Calculated properties

zircon-type HfSiO4, bismuth substituting for hafnium, charge -1, atom: Hf with 8 O at 2.09 to 2.36 Å, 3.6 Å from the defect | r2SCAN | ground-state Bader charge of Hf 2.73 e | defect-induced change in the Bader charge on hafnium -0.01 e
clean Mo(110), Hf atom (bonded to 4 N) of intact adsorbed Hf(NEt2)4, surface coverage 0.65 nm⁻² | r2SCAN on r2SCAN+rVV10 geometries | Bader charge on Hf in the ground state 2.16 e | net Bader charge of the core-ionized hafnium atom, core-hole charge included 1.85 e | adsorbate Bader electron gain in the core-hole state (overstates charge transfer) 1.08